Ni3AsP in P21/c was studied in r²SCAN, where its mean Bader basin volume (Ni) equals 10.6 Å³, its mean Bader basin volume (As) equals 18.0 Å³ and its mean Bader basin volume (P) equals 13.4 Å³.

Within r²SCAN, HfZrIrPd in F-43m is found to have a mean Bader basin volume (Hf) of 13.5 Å³, a mean Bader basin volume (Zr) of 13.2 Å³, a mean Bader basin volume (Ir) of 25.2 Å³ and a mean Bader basin volume (Pd) of 19.9 Å³.

Ba3Pd2Sb3 in Cmcm was studied in r2SCAN+rVV10, where its mean Bader basin volume (Ba) equals 28.7 Å³, its mean Bader basin volume (Pd) equals 26.9 Å³ and its mean Bader basin volume (Sb) equals 37.4 Å³.

Within r2SCAN+U, ordered Sr0.5Ca0.5VO3 in Pmc21 is found to have a mean Bader basin volume (Sr) of 14.8 Å³, a mean Bader basin volume (Ca) of 11.5 Å³, a mean Bader basin volume (V) of 6.7 Å³ and a mean Bader basin volume (O) of 12.0 Å³.

C6H26As2Mn3N8S6 in P-1 was studied in r2SCAN+rVV10, where its mean Bader basin volume (Mn) equals 11.3 Å³, its mean Bader basin volume (C) equals 7.5 Å³, its mean Bader basin volume (As) equals 24.4 Å³, its mean Bader basin volume (N) equals 12.3 Å³, its mean Bader basin volume (H) equals 5.1 Å³ and its mean Bader basin volume (S) equals 29.6 Å³.

NiVTe4 in C2/m was studied in r2SCAN+rVV10, where its mean Bader basin volume (Ni) equals 12.4 Å³, its mean Bader basin volume (V) equals 11.6 Å³ and its mean Bader basin volume (Te) equals 31.5 Å³.

Within r2SCAN+rVV10, Sr3Pd2Bi3 in Cmcm is found to have a mean Bader basin volume (Sr) of 20.7 Å³, a mean Bader basin volume (Pd) of 27.2 Å³ and a mean Bader basin volume (Bi) of 37.2 Å³.

Within r²SCAN, Y2CoPt in Amm2 is found to have a mean Bader basin volume (Y) of 16.5 Å³, a mean Bader basin volume (Co) of 24.0 Å³ and a mean Bader basin volume (Pt) of 30.6 Å³.

Within r2SCAN+rVV10, CH4CsN3 in Pnma is found to have a mean Bader basin volume (Cs) of 33.0 Å³, a mean Bader basin volume (C) of 4.5 Å³, a mean Bader basin volume (N) of 15.9 Å³ and a mean Bader basin volume (H) of 3.2 Å³.

C13H23BN2 in P21 was studied in r2SCAN+rVV10, where its mean Bader basin volume (C) equals 8.7 Å³, its mean Bader basin volume (H) equals 6.5 Å³, its mean Bader basin volume (B) equals 2.6 Å³ and its mean Bader basin volume (N) equals 11.1 Å³.

Ba3Au2Zn in P4/mmm was studied in r²SCAN, where its mean Bader basin volume (Ba) equals 28.6 Å³, its mean Bader basin volume (Au) equals 36.8 Å³ and its mean Bader basin volume (Zn) equals 35.4 Å³.

Within r²SCAN, Fe4Rh in C2/m is found to have a mean Bader basin volume (Fe) of 11.6 Å³ and a mean Bader basin volume (Rh) of 16.0 Å³.

DySnGe in Cmcm was studied in r²SCAN, where its mean Bader basin volume (Dy) equals 17.7 Å³, its mean Bader basin volume (Sn) equals 27.7 Å³ and its mean Bader basin volume (Ge) equals 25.3 Å³.

Y3Cu2Ga in P4/mmm was studied in r²SCAN, where its mean Bader basin volume (Y) equals 16.8 Å³, its mean Bader basin volume (Cu) equals 25.1 Å³ and its mean Bader basin volume (Ga) equals 28.1 Å³.

Within r²SCAN, NaCl-type GaTe is found to have a mean Bader basin volume (Ga) of 17.7 Å³ and a mean Bader basin volume (Te) of 32.6 Å³.

Fe2VSe4 in Cm was studied in r2SCAN+rVV10, where its mean Bader basin volume (Fe) equals 11.7 Å³, its mean Bader basin volume (V) equals 10.7 Å³ and its mean Bader basin volume (Se) equals 28.4 Å³.

Within r²SCAN, RaMgCr2O8 in P-3m1 is found to have a mean Bader basin volume (Ra) of 27.5 Å³, a mean Bader basin volume (Mg) of 4.6 Å³, a mean Bader basin volume (Cr) of 7.2 Å³ and a mean Bader basin volume (O) of 17.2 Å³.

Y2AuGe in Amm2 was studied in r²SCAN, where its mean Bader basin volume (Y) equals 16.4 Å³, its mean Bader basin volume (Au) equals 32.3 Å³ and its mean Bader basin volume (Ge) equals 30.0 Å³.

Within r2SCAN+U, K2Fe2O(BO3)2 in P321 is found to have a mean Bader basin volume (K) of 20.1 Å³, a mean Bader basin volume (Fe) of 9.8 Å³, a mean Bader basin volume (B) of 1.8 Å³ and a mean Bader basin volume (O) of 18.0 Å³.

Y2Ga2Sn in P4/mbm was studied in r²SCAN, where its mean Bader basin volume (Y) equals 17.2 Å³, its mean Bader basin volume (Ga) equals 24.4 Å³ and its mean Bader basin volume (Sn) equals 31.1 Å³.

RbRh3S5 in C2/m was studied in r²SCAN, where its mean Bader basin volume (Rb) equals 26.5 Å³, its mean Bader basin volume (Rh) equals 14.1 Å³ and its mean Bader basin volume (S) equals 21.1 Å³.

Within r²SCAN, NaCu2(SeO4)2(OH)2 in C2/m is found to have a mean Bader basin volume (Na) of 9.2 Å³, a mean Bader basin volume (Cu) of 8.9 Å³, a mean Bader basin volume (H) of 1.6 Å³, a mean Bader basin volume (Se) of 8.1 Å³ and a mean Bader basin volume (O) of 14.7 Å³.

Within r²SCAN, Mg5AgAu6 in Immm is found to have a mean Bader basin volume (Mg) of 5.6 Å³, a mean Bader basin volume (Ag) of 17.4 Å³ and a mean Bader basin volume (Au) of 27.3 Å³.

SrZn2InGe in I4mm was studied in r²SCAN, where its mean Bader basin volume (Sr) equals 19.8 Å³, its mean Bader basin volume (Zn) equals 18.6 Å³, its mean Bader basin volume (In) equals 27.3 Å³ and its mean Bader basin volume (Ge) equals 26.2 Å³.

hexagonal Pm2O3 was studied in r²SCAN, where its mean Bader basin volume (Pm) equals 16.1 Å³ and its mean Bader basin volume (O) equals 14.3 Å³.

Within r²SCAN, PtZnSb in F-43m is found to have a mean Bader basin volume (Pt) of 23.2 Å³, a mean Bader basin volume (Zn) of 13.7 Å³ and a mean Bader basin volume (Sb) of 22.4 Å³.

Within r²SCAN, Cd2Ru(CN)6 in P-31m is found to have a mean Bader basin volume (Cd) of 15.2 Å³, a mean Bader basin volume (Ru) of 12.8 Å³, a mean Bader basin volume (C) of 11.2 Å³ and a mean Bader basin volume (N) of 19.0 Å³.

Ce2Ru2Sn in Cmmm was studied in r²SCAN, where its mean Bader basin volume (Ce) equals 19.7 Å³, its mean Bader basin volume (Ru) equals 20.4 Å³ and its mean Bader basin volume (Sn) equals 29.9 Å³.

Within r2SCAN+rVV10, C21H21OP in R3 is found to have a mean Bader basin volume (C) of 11.3 Å³, a mean Bader basin volume (H) of 6.5 Å³, a mean Bader basin volume (P) of 5.3 Å³ and a mean Bader basin volume (O) of 22.1 Å³.

Ga4Se3 in Pnnm was studied in r²SCAN, where its mean Bader basin volume (Ga) equals 18.7 Å³ and its mean Bader basin volume (Se) equals 29.5 Å³.

Within r2SCAN+rVV10, C9H9N3O6RbS2V in P-1 is found to have a mean Bader basin volume (S) of 26.1 Å³.

Within r²SCAN, Cs2AuBrF8 in Immm is found to have a mean Bader basin volume (Cs) of 33.9 Å³, a mean Bader basin volume (Au) of 16.8 Å³, a mean Bader basin volume (Br) of 19.7 Å³ and a mean Bader basin volume (F) of 15.3 Å³.